Compound; Space group; Functional; ε_∞ (r2SCAN)
CuTiLi4P3; Imm2; DFT-r2SCAN; 9.43
SnNaCl3; R3c; DFT-r2SCAN; 3.29
Cs2Ba2SnTe; P21/m; DFT-r2SCAN; 8.22
β-Zn2P2O7; C2/m; DFT-r2SCAN; 3.03
AgCs2ClF8; Immm; DFT-r2SCAN; 2.58
CsSiPTe; C2; DFT-r2SCAN; 5.45
RbClO2; Cmcm; DFT-r2SCAN; 2.45
GaBO2Te; C2; DFT-r2SCAN; 5.28
LiLa2SbO6; P21/c; DFT-r2SCAN; 4.14
Ta2NaRbO6; C2/m; DFT-r2SCAN; 3.51
AlGeS3; R-3; DFT-r2SCAN; 6.46
HgAsO3; P-31m; DFT-r2SCAN; 4.19
RbBF4; I4_1/amd; DFT-r2SCAN; 1.86
Hg3MgF6; R32; DFT-r2SCAN; 3.27
Zn2PI; I-42d; DFT-r2SCAN; 6.54
RbB3O5; P41; DFT-r2SCAN; 2.17
cubic K2CsSb; -; DFT-r2SCAN; 6.09
tetragonal scheelite BiVO4; I41/a; DFT-r2SCAN; 6.46
Cd3LaTlSe5; P3m1; DFT-r2SCAN; 6.77
InRbSi2S6; I4/mcm; DFT-r2SCAN; 3.77
Nd2Ti2O7; P21; DFT-r2SCAN; 5.08
ZnICl; Pna2_1; DFT-r2SCAN; 3.30
LaAcO2Te; Cmcm; DFT-r2SCAN; 5.85
CsB3O5; P4_1; DFT-r2SCAN; 2.26